ordered W0.5Mo0.5Si (P4mm) by r2SCAN → N(E) within ~0.2 eV of EF 0.295 states/eV per atom, mean carrier speed at the Fermi energy 4.364 10⁵ m/s